## freestanding Hf0.5Zr0.5O2 membrane with (100) faces and 6 cation layers, derived from the polar oIII polymorph (Pca2_1), polar axis c, Hf and Zr in alternate planes, bare
LDA on r2SCAN+rVV10 geometries results
remark: not checked against measurements; it may have no barrier to the lower form; only metastable
surface energy (mean of both faces): 1.82 J/m²
energy relative to the bulk monoclinic (P21/c) phase: 526.6 meV per cation
vacuum level at the polarization's positive face minus that at its negative face: -0.18 eV

## unsupported (001) nanosheet comprising 2 cationic layers of t-ZrO2 (P42/nmc), indexed on a 3.6 × 3.6 × 5.2 Å cell, with 2 H2O taken up on each face per 26 Å² cell
r2SCAN+rVV10 results
remark: this method missed its lab check; it may have no barrier to the lower form; only metastable
surface energy (mean of both faces, relative to the crystal and free H2O at 0 K): -0.01 J/m²
energy change from the bare film (per H2O taken up, negative if favorable): -1.242 eV